Computed values

| formula | space group | method | result |
|---|---|---|---|
| rhombohedral BiCrCl6 | R3 | r2SCAN+rVV10 | E_f -1.39 eV/atom |
| cubic CrBe2 | Fd-3m | DFT-r2SCAN | bulk modulus 125 GPa |
| hexagonal LiBaAs | P63/mmc | DFT-r2SCAN | bulk modulus 38 GPa |
| monoclinic TlInCl2 | P21 | DFT-HSE06 | theoretical minimum direct band gap 2.58 eV |